DFT results

1. tetragonal scheelite VBiO$_4$, +2% uniaxial strain along [001], other dimensions held: GW (G0W0 from r2SCAN) theoretical lowest direct band-gap energy E$_{dir}$ 3.599 eV
2. Al4PAsSb2 in R3m: DFT-r2SCAN (remark: without LO-TO splitting) top zone-centre optical mode 424 cm⁻¹
3. ordered AlAs$_{0.2}$Sb$_{0.8}$ in R3m, +1% uniaxial strain along [1-100]: DFT-HSE06 theoretical E$_{gap}$ 1.0 eV
4. TaSc$_2$LiO$_6$ in R3, +2.25% biaxial strain in the (0001) plane, other dimensions held: WC theoretical E$_{gap}$ 4.1 eV